Simulation summary

Task: estimate the r²SCAN result for HfZrO4 (hafnium zirconate) [P21/m, no. 11].
Answer: theoretical smallest direct gap 5.162 eV

Task: estimate the HISS result for VMoPt4 [Pmmm].
Answer: volume 14.4 Å3/atom

Q: What does r²SCAN+SOC give for KNaRbIrH6 [F-43m, no. 216]?
A: The volume is 14.5 Å3/atom.

Q: What does r²SCAN give for Cs2Mg3SiAs4 [C222, no. 21] (remark: doubtful)?
A: The effective mass of electrons is 0.28 mₑ.

Q: What does GGA-PBEsol give for Li2SnGeSe3S [Cm]?
A: The Voigt–Reuss–Hill shear modulus is 14.62 GPa, the Young's modulus (Voigt–Reuss–Hill average) is 37.06 GPa, the ω_max(Γ) of the simulation cell is 372.1 cm^-1, the Hill-averaged Poisson ratio is 0.267, the isotropic aggregate V_P is 3.266 km s⁻¹ and the shear sound speed (polycrystalline) is 1.841 km s⁻¹.

Task: estimate the HSE12 result for K3ScCl6 [R-3, no. 148].
Answer: theoretical smallest direct gap 6.419 eV, Voigt–Reuss–Hill shear modulus 7.10 GPa, Young's modulus (Voigt–Reuss–Hill average) 18.63 GPa, elastic modulus C11 29.37 GPa, elastic modulus C12 14.09 GPa and elastic modulus C13 10.09 GPa

Q: What does HSE give for PtPd2In [P4/mmm, no. 123]?
A: The volume is 16.0 Å3/atom.

Q: What does PET-OMat-S (machine-learned potential) give for In5Al2As7 [R3m]?
A: The elastic modulus C44 is 25.37 GPa, the Hill-averaged Poisson ratio is 0.272, the estimated Vickers hardness (empirical correlation) is 4.288 GPa, the isotropic aggregate V_P is 4.294 km s⁻¹, the shear sound speed (polycrystalline) is 2.403 km s⁻¹ and the Debye temperature from elastic constants is 262.9 K.